When Cd3SeTe2 (I-4m2) (-3.6% uniaxial strain along [100], other dimensions held) is calculated with DFT (PBEsol) (remark: doubtful), the E_strain is 10.05 meV/atom.

When Nb (Im-3m) (+1% biaxial strain in the (001) plane) is calculated with SevenNet-l3i5 (machine-learned potential), the E_strain is 2.038 meV/atom and the mean in-plane stress σ∥ (positive = tensile) is 1.765 GPa.

We ran BLYP on Bi7Sb (R3m) (-1% uniaxial strain along [0001]) (remark: doubtful: it relaxed to a cell whose proportions differ from the given one's by over 8%) and found that its E_strain is 0.078 meV/atom and its σ (uniaxial, tension positive) is -0.071 GPa.

We ran DFT (PBE) on Zn4S3O (P3m1) (-1% biaxial strain in the (0001) plane) (remark: doubtful: it includes the strain energy of another functional's geometry) and found that its E_strain is 7.291 meV/atom.

We ran PET-MAD-S 1.6 (machine-learned potential) on ordered In0.5Ga0.5As0.5Sb0.5 (R3m) (-3% biaxial strain in the (0001) plane) and found that its E_strain is 16.36 meV/atom and its mean in-plane stress σ∥ (positive = tensile) is -3.130 GPa.

When SiO2 (Ima2) (+2.25% biaxial strain in the (100) plane, other dimensions held) is calculated with DFT (PBEsol), the E_strain is 2.774 meV/atom and the mean in-plane stress σ∥ (positive = tensile) is 1.107 GPa.

We ran DFT (PBEsol) on ordered PbS0.5Se0.5 (P4/nmm) (-2.4% uniaxial strain along [001], other dimensions held) (remark: doubtful) and found that its E_strain is 7.945 meV/atom.

We ran r2SCAN meta-GGA on R8 Si (R-3) (-0.5% uniaxial strain along [0001]) and found that its E_strain is 0.207 meV/atom and its σ (uniaxial, tension positive) is -0.710 GPa.

We ran MACE-MPA-0 (machine-learned potential) on WO3 (Cmcm) (+2.4% uniaxial strain along [001]) and found that its E_strain is 11.22 meV/atom and its σ (uniaxial, tension positive) is 10.39 GPa.

When CdGa2S4 (Fd-3m) (+2.4% uniaxial strain along [001], other dimensions held) is calculated with r2SCAN meta-GGA, the E_strain is 3.062 meV/atom and the σ (uniaxial, tension positive) is 2.171 GPa.

When ordered Na0.5Li0.5Cl (P4/mmm) (-4.5% biaxial strain in the (001) plane) is calculated with DFT (PBE), the E_strain is 18.57 meV/atom and the mean in-plane stress σ∥ (positive = tensile) is -3.542 GPa.

We ran PET-MAD-S 1.6 (machine-learned potential) on ordered Ti0.5Hf0.5O2 (F-43m) (-0.5% biaxial strain in the (001) plane) and found that its E_strain is 0.179 meV/atom and its mean in-plane stress σ∥ (positive = tensile) is -0.213 GPa.

When CrFeO3 (R3c) (-1% biaxial strain in the (0001) plane) is calculated with rigid-ion Morse (force field), the E_strain is 2.488 meV/atom and the mean in-plane stress σ∥ (positive = tensile) is -4.152 GPa.

When rock-salt MgO (+4.5% biaxial strain in the (111) plane, other dimensions held) is calculated with DFT (PBE), the E_strain is 42.90 meV/atom and the mean in-plane stress σ∥ (positive = tensile) is 14.46 GPa.

When a freestanding sheet of H2ZnO2 (+1% biaxial strain in its plane) is calculated with DFT (PBEsol), the E_strain is 0.816 meV/atom and the average in-plane stress (tensile positive) is 0.902 N/m.

When Li3AgCl3Br (I4mm) (+1% uniaxial strain along [110]) is calculated with PBE+D3, the E_strain is 0.228 meV/atom and the σ (uniaxial, tension positive) is 0.388 GPa.

When SnPtS4 (P2/m) (+2% biaxial strain in the (001) plane) is calculated with PET-OMAD-S+D3(BJ) (machine-learned potential), the E_strain is 5.068 meV/atom and the mean in-plane stress σ∥ (positive = tensile) is 2.140 GPa.

We ran SevenNet-0 (machine-learned potential) on Li2PtC2 (P-3m1) (+1% uniaxial strain along [11-20], other dimensions held) and found that its E_strain is 0.213 meV/atom and its σ (uniaxial, tension positive) is 0.471 GPa.

We ran rigid-ion Morse (force field) on Ba2TiSnO6 (Pmm2) (+2.4% biaxial strain in the (100) plane) (remark: doubtful) and found that its E_strain is 11.72 meV/atom and its mean in-plane stress σ∥ (positive = tensile) is 5.583 GPa.

When SnSi2Ge3 (P3m1) (+2% uniaxial strain along [0001], other dimensions held) is calculated with SevenNet-l3i5 (machine-learned potential), the E_strain is 3.223 meV/atom and the σ (uniaxial, tension positive) is 2.101 GPa.

When ScInGa2O6 (R3) (+2% uniaxial strain along [1-100], other dimensions held) is calculated with DFT (PBEsol), the E_strain is 3.902 meV/atom and the σ (uniaxial, tension positive) is 6.132 GPa.

When Zr4VC5 (R-3m) (+1.5% biaxial strain in the (0001) plane, other dimensions held) is calculated with PET-MAD-S 1.6 (machine-learned potential), the E_strain is 9.230 meV/atom and the mean in-plane stress σ∥ (positive = tensile) is 7.840 GPa.

We ran PBEsol+D3(BJ) on α-LiAlO2 (-0.75% biaxial strain in the (0001) plane) and found that its E_strain is 1.569 meV/atom and its mean in-plane stress σ∥ (positive = tensile) is -3.938 GPa.

When ordered Ge0.25Si0.75O2 (Cmmm) (+2.25% shear strain between [010] and [001]) is calculated with DFT-LDA, the E_strain is 2.529 meV/atom and the shearing stress is 4.425 GPa.